Task: estimate the AM05 result for Mg1 Ni4 Ti3 in No. 166.
Answer: density of states within about 0.2 eV of the Fermi level 0.995 states/eV per atom

Task: estimate the optB88-vdW result for As1 Au3 Ba6 Sb2 in No. 12 (chemically ordered, C2/m) (remark: doubtful: it includes the strain energy of another functional's geometry).
Answer: energy relative to the Immm order -0.014 meV/atom

Q: What does DFT-PBEsol give for Ga1 In2 S1 in No. 63 (under biaxial strain of -3% in the (010) plane, other dimensions fixed)?
A: The computed band gap is 0.00 eV.

Task: estimate the DFT-r2SCAN result for Cu6Pd2BiSb in P-6m2 (on the lattice of Cu6In2BiSb).
Answer: computed band gap 0.00 eV

Q: What does PET-OMat-S (machine-learned potential) give for Ag3 V1 in No. 221?
A: The longitudinal speed of sound in a polycrystal is 3.786 km/s, the transverse speed of sound in a polycrystal is 1.607 km/s and the elastic Debye temperature is 207.9 K.

Task: estimate the DFT-PBEsol result for Ru1 Zn5 Zr1 in No. 123.
Answer: density of states within about 0.2 eV of the Fermi level 0.613 states/eV per atom

Task: estimate the DFT-PBEsol result for Co1 Ge1 Hf2 in No. 11.
Answer: density of states within about 0.2 eV of the Fermi level 0.909 states/eV per atom

Task: estimate the MACE-MPA-0 (machine-learned potential) result for V2Cu in Fmmm (+2.4% biaxial strain in the (001) plane).
Answer: volume 13.1 Å³/atom